Calculated properties

Crystal & System & Theory & Work function [eV] \\
\hline
MoTa & slab model of the (010) surface, ~9 Å slab cut parallel to {110} of the cubic parent structure, with W occupying the outermost Ta sites & r2SCAN & 4.62 \\